First-principles data

Task: estimate the MACE-MPA-0 (machine-learned potential) result for hexagonal intermetallic RuSnPb₇ in P6̄, #174 (remark: doubtful: the cell and its end members may not have kept one structure).
Answer: energy of mixing from RuSn8 and RuPb8 in the P-62m structure 24.11 meV/atom